Task: estimate the r²SCAN result for the (10-1) H1 N5 Nb2 Sc2 surface (C2).
Answer: work function 1.9 eV

Task: estimate the r²SCAN result for Co10 Ge3 Si7 (Pmc2$_1$).
Answer: shear modulus 123 GPa and Young's modulus 301 GPa